Computed values

[r2SCAN+rVV10] α-quartz SiO2(0001), first with 9.7 F per nm², then with 4.2 HF per nm² adsorbed on top, 1.44 nm² surface cell (remark: a rebuilt layer, which a real surface needn't reach): ⟨q_Bader⟩ before modification, lifted surface O bonded to 1 added H = -1.68 e, mean Bader charge of lifted surface O bonded to 1 H from the added atoms, after modification = -1.50 e, mean intact O–Si back-bond length prior to modification for a raised surface O atom that binds 1 added H = 1.611 Å, mean interatomic distance r(O–Si) in the modified structure for intact back bonds of outward-displaced surface O coordinated by 1 added H = 1.602 Å
[r2SCAN+rVV10] restructured, hydroxylated tetragonal-phase SrTiO3(001) slab, SrO-terminated, with OH bridging pairs of Sr and lattice OH, 5.0 OH per square nanometre swapped for F, 1.21 nm² surface cell: average Bader charge, before surface modification, on surface Ti atoms that receive 1 added F = 2.33 e, q_Ti from Bader analysis, averaged over surface Ti with 1 bonded added F, after modification = 2.32 e, mean interatomic distance, prior to modification, along the Ti–O back bonds that stay intact, for surface Ti binding 1 added F = 1.930 Å, avg. Ti-O back bond length, modified surface, intact bonds, surface Ti with 1 added F = 1.923 Å